{"compound": "amorphous InGaZnO4", "system": "reaction Zn-O + H2S → Zn-SH + H-O of one molecule with one Zn-O bond, at one 1.92 Å bond picked as typical, with the attacked Zn bonded to 4 O, and the leaving O to 1 Ga, 1 Zn and 1 In at angles of 110° and 113° to the bond, before the molecule comes", "method": "r2SCAN+rVV10", "remark": "a learned potential made the glass", "Bader charge of the attacked Zn [e]": 1.29, "Bader charge of the leaving O [e]": -1.28}
{"compound": "amorphous ZnSnO3 network", "system": "reaction Zn-O + H2O → Zn-OH + H-O of one molecule with one Zn-O bond, at one 2 Å bond picked for a low transition state, with the attacked Zn bonded to 4 O, and the leaving O to 2 Zn and 1 Sn at angles of 97° and 125° to the bond, before the molecule comes", "method": "r2SCAN+rVV10", "remark": "a learned potential made the glass", "Bader charge of the attacked Zn [e]": 1.32, "Bader charge of the leaving O [e]": -1.28}
{"compound": "amorphous Zn2SiO4 network", "system": "reaction Zn-O + HCl → Zn-Cl + H-O of one molecule with one Zn-O bond, at one 1.95 Å bond picked as typical, with the attacked Zn bonded to 4 O, and the leaving O to 1 Si and 2 Zn at angles of 109° and 135° to the bond, before the molecule comes", "method": "r2SCAN+rVV10", "remark": "a learned potential made the glass", "Bader charge of the attacked Zn [e]": 1.37, "Bader charge of the leaving O [e]": -1.47}